DFT results

[r2SCAN meta-GGA] B-Nb₂O₅ in C2/c, vanadium-for-Nb substitution: Bader charge of the V atom (defect charge 0) = 2.36 e, Bader charge of the V atom (defect charge -1) = 2.20 e, Bader charge of the V atom (defect charge -2) = 2.04 e, Bader charge of the V atom (defect charge -3) = 1.90 e
[r2SCAN+rVV10] ordered In₀.₇₅Al₀.₂₅As in P4̄3m, vanadium-for-Al substitution, an ordered alloy: Bader charge of the V atom (defect charge +1) = 1.28 e, Bader charge of the V atom (defect charge 0) = 1.25 e